Pt$_2$SnBi (space group P-6m2, #187) was studied in SevenNet-l3i5 (machine-learned potential), where its G$_{VRH}$ equals 26.10 GPa, its Young's modulus (Voigt–Reuss–Hill average) equals 72.80 GPa, its C$_{11}$ equals 145.6 GPa, its C$_{12}$ equals 102.5 GPa, its C$_{13}$ equals 93.65 GPa and its C$_{33}$ equals 162.5 GPa. VCu$_3$Ru$_5$ (space group Imm2, #44) was studied in MACE-MPA-0 (machine-learned potential), where its G$_{VRH}$ equals 77.06 GPa, its Young's modulus (Voigt–Reuss–Hill average) equals 206.2 GPa, its maximum zone-centre vibrational frequency of the computational cell equals 208.7 cm-1, its ν$_H$ equals 0.338, its speed of sound (longitudinal, polycrystalline) equals 5.463 km/s and its shear sound speed (polycrystalline) equals 2.705 km/s. ordered CdS$_{0.5}$Te$_{0.5}$ (space group I-42d, #122) was studied in DFT-PBEsol, where its G$_{VRH}$ equals 15.55 GPa, its Young's modulus (Voigt–Reuss–Hill average) equals 42.32 GPa, its C$_{11}$ equals 62.60 GPa, its C$_{12}$ equals 44.07 GPa, its C$_{13}$ equals 44.65 GPa and its C$_{33}$ equals 62.35 GPa. Within DFT-PBEsol, In2TeS5 (space group P1) is found to have a G$_{VRH}$ of 9.88 GPa, a Young's modulus (Voigt–Reuss–Hill average) of 25.31 GPa, a ν$_H$ of 0.281, a speed of sound (longitudinal, polycrystalline) of 2.886 km/s, a shear sound speed (polycrystalline) of 1.594 km/s and a Θ$_D$ (elastic) of 174.9 K. Rb$_4$ZnCdPbSn (space group Cm, #8) was studied in DFT-PBEsol, where its G$_{VRH}$ equals 6.51 GPa, its Young's modulus (Voigt–Reuss–Hill average) equals 16.79 GPa, its maximum zone-centre vibrational frequency of the computational cell equals 206.3 cm-1, its ΔH$_{mix}$ relative to Rb$_4$Zn$_2$PbSn (Amm2) and Rb$_4$Cd$_2$PbSn (Amm2) equals 1.869 meV/atom, its ν$_H$ equals 0.290 and its speed of sound (longitudinal, polycrystalline) equals 2.226 km/s. Ti$_8$Ta (space group I4/mmm, #139) was studied in MACE-MPA-0 (machine-learned potential) (remark: doubtful: it relaxed to a cell whose proportions differ from the given one's by over 8%), where its G$_{VRH}$ equals 32.44 GPa, its Young's modulus (Voigt–Reuss–Hill average) equals 88.84 GPa, its C$_{11}$ equals 158.6 GPa, its C$_{12}$ equals 85.41 GPa, its C$_{13}$ equals 99.83 GPa and its C$_{33}$ equals 132.3 GPa. Within MACE-MPA-0 (machine-learned potential), Ti$_2$Ni$_3$Cu$_3$ (space group R32, #155) is found to have a G$_{VRH}$ of 45.79 GPa, a Young's modulus (Voigt–Reuss–Hill average) of 125.4 GPa, a C$_{11}$ of 205.1 GPa, a C$_{12}$ of 118.9 GPa, a C$_{13}$ of 140.2 GPa and a C$_{33}$ of 244.6 GPa. Ba$_2$UNiO$_6$ (space group Fm-3m, #225) was studied in DFT (r2SCAN), where its G$_{VRH}$ equals 58.58 GPa, its Young's modulus (Voigt–Reuss–Hill average) equals 152.2 GPa, its C$_{11}$ equals 196.3 GPa, its C$_{12}$ equals 90.94 GPa, its C$_{44}$ equals 62.89 GPa and its maximum local spin moment equals 1.621 μ_B. Within PET-MAD-S 1.6 (machine-learned potential), Ca$_4$Pd$_2$Au (space group R-3m, #166) is found to have a G$_{VRH}$ of 16.48 GPa, a Young's modulus (Voigt–Reuss–Hill average) of 43.86 GPa, a C$_{11}$ of 62.99 GPa, a C$_{12}$ of 36.53 GPa, a C$_{13}$ of 32.27 GPa and a C$_{33}$ of 61.35 GPa. Rb$_2$PdO$_2$ (space group Immm, #71) was studied in SevenNet-0 (machine-learned potential), where its G$_{VRH}$ equals 19.98 GPa, its Young's modulus (Voigt–Reuss–Hill average) equals 51.98 GPa, its ν$_H$ equals 0.301, its speed of sound (longitudinal, polycrystalline) equals 3.617 km/s, its shear sound speed (polycrystalline) equals 1.931 km/s and its Θ$_D$ (elastic) equals 239.9 K. Within PET-OMat-S+D3(BJ) (machine-learned potential), Cs$_2$LiAlCl$_6$ (space group P-3m1, #164) is found to have a G$_{VRH}$ of 8.89 GPa, a Young's modulus (Voigt–Reuss–Hill average) of 22.61 GPa, a C$_{11}$ of 31.67 GPa, a C$_{12}$ of 10.89 GPa, a C$_{13}$ of 4.14 GPa and a C$_{33}$ of 47.25 GPa. ordered Cd$_{0.5}$Hg$_{0.5}$Se$_{0.25}$Te$_{0.75}$ (space group P-4m2, #115) was studied in DFT (LDA), where its G$_{VRH}$ equals 14.74 GPa, its Young's modulus (Voigt–Reuss–Hill average) equals 40.14 GPa, its C$_{11}$ equals 72.50 GPa, its C$_{12}$ equals 30.85 GPa and its C$_{13}$ equals 42.18 GPa.